AuBr₂Cs in P4/nmm, no. 129 by PBEsol+D3(BJ) => lowest optical phonon at the zone centre (negative if imaginary) 19.96 cm⁻¹
PrAg2Ga2 in I4/mmm by PET-OMat-S (machine-learned potential) => lowest optical phonon at the zone centre (negative if imaginary) 60.41 cm⁻¹
V₅Zr in Cmmm, no. 65 by MACE-MPA-0 (machine-learned potential) => lowest optical phonon at the zone centre (negative if imaginary) 88.54 cm⁻¹
Bi₂SnZn in P4/mmm, no. 123 by PET-OMat-S (machine-learned potential) => lowest optical phonon at the zone centre (negative if imaginary) 27.82 cm⁻¹
GaTaY in P4/nmm, no. 129 by HISS => lowest optical phonon at the zone centre (negative if imaginary) 104.1 cm⁻¹
Ge₂Se₈SiSn in P4̄, no. 81 by DFT (PBEsol) => lowest optical phonon at the zone centre (negative if imaginary) 32.48 cm⁻¹
strontium orthoplumbate (Sr₂PbO₄) in I4/mmm, no. 139 by vdW-DF-C09 => lowest optical phonon at the zone centre (negative if imaginary) -57.80 cm⁻¹
Na4Li4HfZrO8 in P-1 by MACE-MPA-0 (machine-learned potential) => lowest optical phonon at the zone centre (negative if imaginary) 96.85 cm⁻¹